First-principles data

formula, symmetry, method, result
Hf1 P1 Ti1, "P6̄2m, No. 189", PET-MAD-S 1.6 (machine-learned potential), lowest zone-center optical phonon frequency (negative if imaginary) 103.0 cm⁻¹
As2 Co1 Mg2 O8, "P1̄, No. 2", MN12-SX, calculated bandgap 3.47 eV